Q: What does r²SCAN give for an O atom (bonded to 1 In and 2 Ga; 2.42 Å from the defect) at an O vacancy (charge +2; the missing O was bonded to 2 In and 1 Zn; nearest metals Zn at 2.1 Å, In at 2.2 Å, In at 2.4 Å, Ga at 3.1 Å and Ga at 3.4 Å) in a-InGaZnO₄ (remark: such values missed their lab check; a learned potential made the glass)?
A: The ¹⁷O quadrupolar coupling constant C_Q is 5.08 MHz and the asymmetry parameter of the nuclear quadrupole interaction is 0.68.